| formula | symmetry | system | method | remark | substitutional energy [eV] |
|---|---|---|---|---|---|
| Sc2Pd2Ge | C2/c | Au_{Pd}, 1 out of 12 | r²SCAN+SOC | doubtful: it includes the strain energy of another functional's geometry | 0.24 |
| FrRb4H5 | Immm | F_{H} (site 1 of 3), 1 out of 15 | HSE06 | - | -5.03 |
| InGa7P6Sb2 | Pm | Te substituting for Sb (next to 3 Ga and 1 In), 1 in 4 | HSE06 | doubtful: it includes the strain energy of another functional's geometry | 0.57 |
| Sr7H12Cl2 | P-6 | Na_{Sr} (3-fold site), 1 out of 14 | PBEsol | - | 3.47 |
| ZrIr2Zn | Fm-3m | Au_{Ir}, 1 out of 16 | PET-MAD-S 1.6 (machine-learned potential) | - | 0.72 |
| MgRu2Ge2 | I4/mmm | Pb_{Mg}, 1 out of 5 | PBEsol | - | 1.26 |
| CuAs7PS7Br | P2_1/c | Se_{Br}, 1 out of 4 | HSE06+D3(BJ) | - | 2.03 |
| InSbSe4 | P2/m | Br substituting for Se (next to 2 In, 1 Sb and 1 Se), 1 in 16 | PET-OMAD-S (machine-learned potential) | doubtful: it includes the strain energy of another functional's geometry | -1.13 |
| SrMg2Sn4 | P-1 | Ge_{Sn} (site 4 of 4), 1 out of 16 | r²SCAN+SOC | doubtful: it includes the strain energy of another functional's geometry | 0.09 |
| MgGeN2 | I-42d | S_{N}, 1 out of 20 | WC | doubtful: it includes the strain energy of another functional's geometry | 2.48 |
| Hf3Co2Zn3 | P31m | Ni_{Co}, 1 out of 6 | r²SCAN+rVV10 | - | -0.38 |
| NbPd9Al2 | P4/mmm | In_{Pd} (site 2 of 4), 1 out of 36 | PET-OMAD-S (machine-learned potential) | - | -0.21 |
| L12 NbRu3 | Pm-3m | Zr_{Ru}, 1 out of 24 | r²SCAN+rVV10 | doubtful | 0.22 |
| post-perovskite MgGeO3 | - | Nb_{Mg}, 1 out of 6 | SevenNet-0 (machine-learned potential) | - | 3.31 |
| wurtz-stannite Cu2HgSiS4 | - | Cr_{Si}, 1 out of 4 | SOGGA11 | doubtful: it includes the strain energy of another functional's geometry | 0.46 |
| Y3SnTe2 | C2/m | Zr_{Y} (site 2 of 2), 1 out of 15 | LDA | doubtful: it includes the strain energy of another functional's geometry | 1.46 |
| rhombohedral BaBiO3 | R-3 | Zr_{Ba}, 1 out of 8 | rev-vdW-DF2 | doubtful: it includes the strain energy of another functional's geometry | -1.95 |
| Y3Sc2In3N8 | Cm | Zr_{Sc} (site 2 of 2), 1 out of 4 | HSE06 | doubtful: it includes the strain energy of another functional's geometry | 0.46 |
| Nb3WSeTe7 | Cm | Sb_{Nb} (site 2 of 3), 1 out of 9 | r²SCAN+rVV10 | doubtful: it includes the strain energy of another functional's geometry | 3.19 |
| AuSbTe2 | Cmmm | I substituting for Te, 1 in 16 | HSE06 | - | 0.40 |
| LaRh4Sn6 | I-42m | In_{Sn} (site 1 of 2), 1 out of 18 | MACE-MPA-0 (machine-learned potential) | - | 0.07 |
| In6Se5S | P3m1 | Cl substituting for S, 1 in 4 | MS1 | doubtful: it includes the strain energy of another functional's geometry | 0.72 |
| Ag6Al5 | Cm | Ge_{Al} (next to 4 Ag and 8 Al), 1 out of 15 | HSE06 | - | 0.48 |
| TiAl3-type Pd3In | - | Ni_{Pd} (site 1 of 2), 1 out of 24 | PET-OMat-S (machine-learned potential) | - | 0.56 |
| Cu2ZnO4 | R3m | Al substituting for Zn (6-fold site), 1 in 4 | HSE06 | - | -5.13 |
| lithium borocarbide (LiBC) | #194 | zinc-for-boron substitution, 1 in 18 | PBEsol | - | 4.93 |
| Cr5B2P | Fmmm | Sb_{Cr} (9-fold site), 1 out of 20 | LDA | doubtful: it includes the strain energy of another functional's geometry | 5.35 |
| Sr10Si10O | C2/m | Ca_{Sr} (14-fold site), 1 out of 20 | PBEsol | - | -0.50 |
| Pt3In2 | P6_3/mmc | Ta_{In} (site 2 of 3), 1 out of 16 | MACE-MPA-0 (machine-learned potential) | - | 0.76 |
| HfZr3Al2C2 | P3m1 | Ge substituting for C (next to 6 Zr), 1 in 8 | HSE06 | doubtful: it includes the strain energy of another functional's geometry | 3.21 |
| MgCdSSe | P3m1 | As_{S} (next to 3 Cd and 1 Mg), 1 out of 8 | LDA | doubtful: it includes the strain energy of another functional's geometry | 2.61 |
| Pd3NiGe4 | Pm | As_{Ge} (next to 2 Ge, 2 Ni and 4 Pd), 1 out of 16 | r²SCAN+SOC | doubtful: it includes the strain energy of another functional's geometry | 0.22 |